Calculated properties

ScV₃B₈ (space group No. 191), neutral missing scandium atom (Va_Sc), 48-atom cell, μ_i = μ_i(pure element) by optB86b-vdW (remark: doubtful: it includes the strain energy of another functional's geometry) -> defect formation energy 4.5 eV
ScVB₄, thin (11-20)-oriented layer, ~8 Å thick, outermost Sc replaced by Ti by MS1 -> workfunction 5.0 eV
SrAg5Al7 (space group Cm), neutral Al vacancy (next to 4 Ag, 9 Al and 1 Sr), 26-atom cell by r²SCAN -> electronic DOS in a window of about ±0.4 eV centered on the Fermi energy 0.287 states/eV per atom
Na₂LiPSe₄(100) surface (space group No. 82), t_film = 14.2 Å by GGA-PBEsol -> calculated minimum direct band gap 1.397 eV
Mn₅Fe₂Ni₃(110) surface (space group No. 65), t_film = 4.6 Å by r²SCAN (remark: doubtful: this method may have relaxed the cell to another structure than the given one) -> net magnetization 2.8 μ_B/atom
NbVC (space group Pnma), (010) surface, 8.9 Å film by r²SCAN -> workfunction 3.4 eV
PdAu₂Zn₆ (space group No. 12) by PET-OMAD-S (machine-learned potential) -> atomic volume 14 Å³ per atom
Sr₂SeBr₂ (space group No. 166), free-standing 2D crystal, 2-layer slab by vdW-DF-C09 -> cleavage energy 0.2 J m-2
Sc₂SbS(11-20) surface (space group No. 160), t_film = 5.6 Å by HSE06 (remark: doubtful: it includes the strain energy of another functional's geometry) -> surface energy γ 1.0 J m-2
Ba2Pt4Cu5Au (space group Cmmm) by r2SCAN+SOC -> electronic DOS in a window of about ±0.4 eV centered on the Fermi energy 0.413 states/eV per atom, excess enthalpy over a mechanical mixture of P6/mmm BaPt₂Au₃ and P6/mmm BaPt₂Cu₃ -11.65 meV atom⁻¹
ReSTe (space group No. 2), free-standing 2D crystal, layer number N = 1 by HSEsol -> ionization energy 5.5 eV
BaCeN₂ (space group No. 194) by DD-r2SCANH -> calculated largest gap near E_F 1.522 eV, calculated HOMO-LUMO energy gap ΔE_HL 1.522 eV